Simulation summary

According to DD-PBE0 on HSE06 geometries, La on Hf's site next to W on Hf's site in monoclinic HfO2 (P21/c) (charge 0, spin 1/2, about C1 symmetry, nucleus: Hf with 7 O at 2.04 to 2.22 Å, 3.38 Å from the atom with the most spin) has a net spin within the atom's Voronoi cell of 0.006 electrons.
At the harmonic transition-state theory on rev-vdW-DF2 level, the MoO2Cl2* → MoO2Cl* + Cl* step on Si-terminated t-MoSi2(112) at a CH3 precoverage of 6.5 nm⁻² (A = 1.24 nm²) (remark: this method missed its lab check on clean surfaces' barriers; the surface itself rearranges; the layer rearranges into a higher form than its reference, and a lower one may exist; it may split as it lands; the layer has a lower arrangement that the search missed; may include a further rebuilding of the surface; may be too fast, as any rise to the separated fragments isn't counted) shows a log10(kf/s⁻¹) at 200 °C of 10.4, a log10(kf/s⁻¹) at 300 °C of 10.8 and a log10(kf/s⁻¹) at 400 °C of 11.1.
According to r2SCAN, Ni_Mg in magnesia (Fm-3m) (total magnetization (μB): 2 for q = 0, 1 for q = -1) (remark: the carrier changes its orbital on the way; from an extrapolated curve; such barriers missed their lab check, and real ones can be far lower) has an electron capture barrier Eb (classical, CCD, initial charge state q = 0) of 0.05 eV, a Marcus barrier height for electron trapping at the defect with charge 0 of 0.05 eV and a Marcus barrier height for hole trapping at the defect with charge -1 of 2.37 eV.
According to rev-vdW-DF2, Al(C2H5)3 adsorbed on Al-terminated RuAl(100) precovered with 3.1 cyclopentadienyl (Cp) per nm² (A = 1.61 nm²) has a sum of net atomic Bader charges over the adsorbate of -0.01 e, a ΔΦ_ads of 0.27 eV and a harmonic ν_max of the adsorbate of 2983 cm-1.
According to RPBE, diffusion of the interstitial O along the coincidence interface of RuAl(110) with Ti(0001) (10:18 lattice match, 5.3° rotation, strains of -2.2% and -4.2% in Ti) (remark: the same calculation in r2SCAN missed its lab check; an idealized interface; the defect probably lies lower away from the interface) has an E_seg relative to the same defect in bulk RuAl (negative = bound) of -2.86 eV.
According to RPBE on rescaled r²SCAN geometries, the C-N interstitial pair in cobalt (Fm-3m) (separated by 3.70 Å, 1 host atom adjacent to both, 6 Co around C, 6 Co around N, 108-site supercell) (remark: not checked against measurements) has a pair binding energy (positive when binding is favorable) of -0.077 eV.
According to rev-vdW-DF2, the band of the symmetric N-C stretch of CH3 bonded to N (3 modes per cell) at the reacting site after the step La-O-H* + Hf(NMe2)4 → La-O-Hf(NMe2)3* + HNMe2 (earlier: LaCp3 binds at O-H and loses Cp as CpH, then H2O replaces the grafted group's Cp with OH, releasing CpH (twice)) on α-cristobalite SiO2(101) with 4.9 single silanols per nm² (1.6 nm² cell) (remark: not checked against measurements; other bonds also changed, which the equation doesn't show; the product may have lower forms) has an IR band intensity per simulation cell (electric field along the surface normal) of 39 km/mol.
At the ωB97M-V/SMD//B3LYP-D4 with no outer waters level, [Au(HSO4)(H2O)3]2+ (solvent: water) (square planar, singlet, ligand bound by 1 sulfuryl O, protonated at sulfuryl O; ligand, in any protonation state: sulfate) shows a Wiberg bond order from Au to the ligand's sulfuryl O of 0.47, a lowest Au–H2O bond order (Wiberg) of 0.37 and a largest Au–water Wiberg bond order of 0.42.
At the r²SCAN on HSE06 geometries level, Au_Hf in ordered Hf0.5Zr0.5O2 (Pc) (polar orthorhombic phase, Hf and Zr in alternate (001) planes, charge -2, spin 1/2, about C1 symmetry, nucleus: O with 2 Zr at 2.10 to 2.30 Å and 2 Hf at 2.15 to 2.23 Å, 4.46 Å from the atom with the most spin) shows a nuclear quadrupole coupling constant of ¹⁷O of -1.46 MHz and a net spin within the atom's Voronoi cell of 0.010 electrons.
At the rev-vdW-DF2 level, an adlayer of Cp on Si-terminated Mo5Si3(110) (A = 1.68 nm²) shows a work function Φ at 4.2 nm⁻² of 4.32 eV, an average Bader charge per adsorbate at a coverage of 4.2 nm⁻² of -0.78 e, a work function Φ at 4.8 nm⁻² of 4.07 eV, an average Bader charge per adsorbate at a coverage of 4.8 nm⁻² of -0.65 e, a work function Φ at 6.0 nm⁻² of 4.20 eV and an average Bader charge per adsorbate at a coverage of 6.0 nm⁻² of -0.54 e.
According to r²SCAN molecular dynamics, one impact of a neutral 25 eV Ar atom on clean Si(100) surface with the p(2×2) buckled-dimer reconstruction (incident at 75° from the normal, on a line that passes 1.56 Å from Si at the top and 1.55 Å from Si 0.7 Å below the top, slab at 0 K) (remark: one trajectory, not a mean) has an Ar projectile depth at deepest penetration (from the topmost host atom, positive downward) of -1.59 angstrom, a nearest approach of the impinging particle to any silicon atom of 1.93 angstrom and a highest recoil energy among the slab's silicon atoms of 2.42 eV.
According to DD-PBE0 on HSE06 geometries, the (Zr_Al + Zr_Al) complex in wurtzite aluminum nitride (P63mc) (charge +1, spin 1/2, about Cs symmetry, nucleus: Al with 4 N at 1.88 to 1.89 Å, 5.33 Å from the atom with the most spin) (remark: the isotropic part lacks core polarization) has an isotropic hyperfine parameter a for ²⁷Al of 11.6 MHz and a ²⁷Al dipolar hyperfine coupling b (A∥ = a_iso + 2b) of 0.61 MHz.
According to optB88-vdW//rev-vdW-DF2, RhCp(CO)2 adsorbed on Rh(111) precovered with 7.6 CO per nm² (A = 1.57 nm²) (remark: the same calculation in rev-vdW-DF2 missed its lab check on clean surfaces) has a binding energy to the surface (negative if bound) of -2.91 eV.
At the HSE06 level, the (Be_B + V_N) complex in c-boron nitride (charge +1, spin 1/2, about C3v symmetry, nucleus: N with 4 B at 1.49 to 1.61 Å, 1.49 Å from the atom with the most spin, mean of 3 alike) shows an isotropic ¹⁴N hfcc of 0.05 MHz, a nitrogen-14 anisotropic hyperfine parameter (A∥ − a)/2 of 1.17 MHz, a ¹⁴N NQCC of -0.48 MHz, an EFG asymmetry parameter η of 0.39, a net spin within the atom's Voronoi cell of 0.017 electrons and a Np↑ − Np↓ in the atom's PAW sphere of 0.009 electrons.
According to HSE06 on r²SCAN geometries, an O atom (bonded to 1 Ga and 2 Zn; 3.41 Å from the defect) at an O vacancy holding two H (charge +2; as one H on metal and a hydroxyl; the missing O was bonded to 2 Ga and 1 Zn; nearest metals Zn at 1.7 Å, Ga at 1.8 Å, Ga at 3.0 Å, Ga at 3.1 Å and Ga at 3.6 Å) in amorphous oxide of Ga and Zn in the atomic ratio 1:1 (remark: such values missed their lab check; a learned potential made the glass; includes a lasting rearrangement of the glass) has a ¹⁷O quadrupole coupling C_Q (eQV_zz/h) of 5.33 MHz.
At the PBEsol level, tetragonal (P42/nmc) ZrO2 co-doped with La on 6.25% and Sc on 6.25% of the cation sites, with compensating vacancies on 3.12% of the O sites (relaxed lattice parameters and positions (zero stress), one Zr28La2Sc2O62 SQS, no configurational averaging) (remark: the same calculation in r2SCAN+rVV10 missed its lab check; the tetragonal cell is distorted, and is tetragonal only on average; the cell is held, and may deform if free; functionals disagree widely; the atoms moved further after the cell was relaxed, which leaves some stress) shows an εr^S (static, mean) of 45.8, a smallest principal component of the clamped static dielectric tensor of 28.2, an intermediate principal static κ at fixed strain of 37.8 and a largest principal static relative permittivity ε^S of 71.5.
At the DD-r²SCAN level, the (Al_Si + H_i) complex in hafnon (hafnium orthosilicate) (ground-state configuration in each charge state) (remark: the pair may not be bound; not checked against measurements) shows a relaxation volume in charge state -2 with the Fermi level at the valence band maximum of 8.7 Å³, a ΔV_rel (q = -2, EF = EC) of 1.0 Å³, a strain derivative of the defect formation energy, dE_f/dε, for biaxial tension in the (001) plane, q = -2, EF at the VBM of -33 meV/%, a strain derivative of the defect formation energy for uniaxial stress along [100] (tensile strain positive), charge state -2, EF at the VBM, minimum over defect orientations of -29 meV/% and a maximum strain derivative of the defect formation energy over orientations, uniaxial tension along [100], charge state -2, Fermi level at the VBM of -3 meV/%.
At the LAK on r²SCAN geometries level, an In atom (bonded to 5 O; 3.09 Å from the defect) at interstitial H (charge -1; as H on metal; nearest metals In at 1.8 Å, Zn at 2.6 Å, In at 3.1 Å, Zn at 3.1 Å and Zn at 3.1 Å) in amorphous oxide of In and Zn in the atomic ratio 1:1 (remark: such values missed their lab check, which had only other elements; a learned potential made the glass; usually not the lowest form at this charge) shows a ¹¹⁵In NQCC (C_Q) of 213 MHz.
According to LDA, perovskite-phase BaTiO3 with Na occupying 4 of the Ba sites and Ta occupying 4 of the Ti sites in 8 formula units (one SQS, stress-free, space group Cc, pseudocubic axes a ≤ b ≤ c, single domain at 0 K and fixed strain) (remark: the same calculation in r2SCAN+rVV10 missed its lab check; seems to include a switch that may be irreversible; the cell is polar, so this may be a frozen ferroelectric's response) has a dielectric constant along a between fields of ±1 MV/cm of 192, an induced polarization along the a axis at 1 MV/cm for the stiffer field polarity of 9.67 μC/cm², a volumetric energy density on charging to 1 MV cm⁻¹ in the dielectrically stiffer sense along a of 4.53 J/cm³, a change in a-axis polarization from 0 to 1 MV/cm for the field polarity with the larger response of 24.08 μC/cm² and a volumetric energy density on charging to 1 MV cm⁻¹ in the dielectrically softer sense along a of 8.19 J/cm³.
At the RPBE level, lattice diffusion of Bi in Cu (remark: the same calculation in r2SCAN missed its lab check) shows a vacancy-mediated migration barrier of substitutional Bi on Cu sites, as an Bi–vacancy pair of 0.78 eV.
At the rev-vdW-DF2 level, SiHCl2 adsorbed on Si-terminated IrSi(011) (axes b < a < c) carrying 10.2 preadsorbed F per nm² (A = 1.57 nm²) (remark: the surface itself rearranges; the layer rearranges into a lower form than its reference; the layer has a lower arrangement that the search missed; the search may have missed a lower arrangement of the layer; may include a further rebuilding of the surface) shows a closest Si(ads)–Ir(surf) contact of 2.36 angstrom, a closest H(ads)–Ir(surf) contact of 1.64 angstrom, a longest Cl-Si bond length in the adsorbate of 2.05 angstrom and a d(Si–H) in the adsorbate of 1.84 angstrom.
According to LC-ωPBE-D3(BJ)/SMD//B3LYP-D4 with no outer waters, the aqueous conversion of [Bi(C10H12N2O8)(H2O)2]⁻ (dodecahedral, singlet, ligand bound by 2 amine N and 4 carboxyl O) to [Bi(C10H12N2O8)(H2O)]⁻ (capped trigonal prismatic, singlet, ligand bound by 2 amine N and 4 carboxyl O) (balanced by liquid water; ligand, in any protonation state: ethylenediaminetetraacetate) (remark: not checked against measurements) has a Gibbs energy change under standard-state conditions at 25 °C of -10.2 kJ mol⁻¹.
At the TASK level, near-interface O vacancy in HfO2/GaN(0001) (0.8 Å into amorphous HfO2 from interface 1 (Ga face, (0001), of GaN), site bonded to 1 Ga + 2 Hf) (remark: one site in one model; includes a wider rearrangement of the stack; not converged with the cell's size; the same calculation in HSE06 missed its lab check) shows an effective correlation energy U for defect charge q = 0 of 2.32 eV and an effective correlation energy U for defect charge q = -1 of 0.14 eV.
According to HSE06 on r²SCAN+rVV10 geometries, a 4-cation-layer (10-10) free-standing slab of La2O3 in the hexagonal P-3m1 phase (indexed with a = 3.9 Å, b = 3.9 Å, c = 6.1 Å, (2×1) slab, each surface with 2 adsorbed H2O per 48 Å²) (remark: the same calculation in r2SCAN+rVV10 missed its lab check) has an E_surf (mean of both faces, relative to the crystal and free H2O at 0 K) of -0.07 J/m^2.
At the PBEsol on HSE06 geometries level, Ru_Ti in tetragonal STO (defect charge +1, electron spin 3/2, point symmetry ~C1) (remark: some of the distortion may be the host's own) shows a spin population summed over all O atoms of 1.14 electrons, a spin population summed over all Ru atoms of 1.73 electrons, a spin population summed over all Sr atoms of 0.04 electrons and a spin population summed over all Ti atoms of 0.10 electrons.
At the HSE06 level, the (S_O + V_O) complex in α-aluminum oxide (R-3c) (in the energetically most favorable arrangement on its migration route) (remark: a rival form or path lies close; not checked against measurements) shows a relaxation volume in charge state 0 of 12.4 Å³.
At the ωB97X-D3(BJ) (ωB97X-V for some structures) level, the reactant complex of the gas-phase ligand exchange Ni(tmeda)Cl2 + Al(CH3)3 → Ni(tmeda)(CH3)Cl + Al(CH3)2Cl (triplet; tmeda: tetramethylethylenediamine) shows a molar entropy at 298 K and 1 bar referenced to the isolated reactants of -174.7 J/(mol K).
At the r2SCAN level, an O atom (bonded to 4 In; 3.52 Å from the defect) at interstitial H (charge +1; as a hydroxyl; nearest metals Zn at 2.4 Å, In at 2.5 Å, Zn at 2.7 Å, In at 2.8 Å and Ga at 2.8 Å) in a-In–Ga–Zn–O with cation ratio In:Ga:Zn = 3:1:2 (remark: such values missed their lab check; a learned potential made the glass) shows a ¹⁷O quadrupole coupling C_Q (eQV_zz/h) of 2.96 MHz and an EFG asymmetry parameter η of 0.66.
According to HSE06, the (O_N + V_N) complex in beta-silicon nitride (P63/m) (3-fold Si-coordinated N site (mean distance 1.73 Å) and 3-fold Si-coordinated N site (mean distance 1.74 Å), total magnetic moment 0 μB for q = 0 and 1 μB for q = -1, metastable configuration for q = -1) (remark: such energies were too low in their lab check) has a vertical luminescence energy for conduction-band electron capture, initial defect charge 0 of 0.36 eV, an E_abs for electron photoemission to the conduction band from q = -1 (vertical) of 2.26 eV, a vertical PL energy, valence band hole captured by the defect at q = -1 of 3.50 eV and a vertical absorption energy for exciting a valence band electron to the defect at charge 0 of 5.41 eV.
At the harmonic transition-state theory on optB88-vdW//rev-vdW-DF2 level, the reaction Ni(CH2CHCH2)* + H* → Ni* + CH3CHCH2* on Ni/Si-terminated NiSi(010) (axes b < a < c) (remark: the same calculation in rev-vdW-DF2 missed its lab check on barriers) shows a common logarithm of the rate constant of the forward reaction in s⁻¹ per site, at 200 °C and unit coverages of 2.3, a common logarithm of the rate constant of the forward reaction in s⁻¹ per site, at 300 °C and unit coverages of 4.2, a common logarithm of the rate constant of the forward reaction in s⁻¹ per site, at 400 °C and unit coverages of 5.5 and a base-10 logarithm of the per-site reverse rate constant in s⁻¹ at 300 °C and unit coverages of 2.7.
According to HSE06 on r²SCAN geometries, an O atom (bonded to 2 In and 1 Ga at 1.86 to 2.15 Å) in a-In–Ga–Zn–O with cation ratio In:Ga:Zn = 1:3:2 (sample 8, generated by quenching, no defect introduced) (remark: such values missed their lab check; a learned potential made the glass) has a ¹⁷O quadrupole coupling C_Q (eQV_zz/h) of 5.09 MHz.
At the rev-vdW-DF2//r²SCAN+rVV10 level, the removal of one surface atom as Si(g) on initially bare Si0.5Ge0.5(100)-p(2×2) with buckled dimers after adsorption of 9.8 O per nm² (cell area 1.23 nm²) (remark: not checked against measurements; a rebuilt layer, which a real surface needn't reach; an upper bound; one random arrangement of the alloy) shows an energy of removal at the most favourable site found, using surface ligands where any are needed of 5.18 eV.